First-principles data

1. alpha-cristobalite SiO₂ (101) surface carrying 4.9 × 10¹⁴ single silanols/cm², band of the O-H stretch of weakly hydrogen-bonded OH bonded to Si (the higher in wavenumber of 2 such; one mode per cell) at the reacting site before the step O-HfCl3* + NH3 → O-HfCl2(NH2)* + HCl (earlier: HfCl4 binds at O-H and loses Cl as HCl), 1.6 nm² cell: r²SCAN+rVV10 (remark: such values missed their lab check in r2SCAN+rVV10) band position (harmonic approximation) 3783 cm^-1, harmonic wavenumber ν̃ of the deuterated analogue (D instead of H) 2756 cm^-1
2. hydroxylated monoclinic HfO₂(1̄11) slab carrying 2.3 bridging and 2.3 terminal OH groups per square nanometer, band of the rock of CH3 bonded to N (the highest in wavenumber of 3 such; one mode per cell) at the reacting site after the step O-H* + SiMe2(NMe2)2 → O-SiMe2(NMe2)* + HNMe2, 1.3 nm² cell: rev-vdW-DF2 (remark: such values missed their lab check in r2SCAN+rVV10; the product may have lower forms) band position (harmonic approximation) 1203 cm^-1
3. clean Si(001)-2×1, band of the rock of SiH3 bonded to C (the higher in wavenumber of 2 such; 2 modes per cell) at the reacting site after the step SiH4(g) → SiH3* + H* (at the two atoms of one dimer (bare Si and bare C)), 2.4 nm² cell: rev-vdW-DF2 (remark: the product may have lower forms) intensity-weighted band centre (harmonic) 686 cm^-1
4. (0001) face of beta-Si₃N₄ carrying 6.0 NH₂ sites and 6.0 NH sites per nm², band of the antisymmetric N-H stretch of weakly hydrogen-bonded NH2 bonded to Si (2 modes per cell) at the reacting site after the step N-H* + Hf(MeCp)2Me(OMe) → N-Hf(MeCp)2(OMe)* + CH4, 1.5 nm² cell: rev-vdW-DF2 (remark: such values missed their lab check in r2SCAN+rVV10; the product may have lower forms) intensity-weighted band centre (harmonic) 3486 cm^-1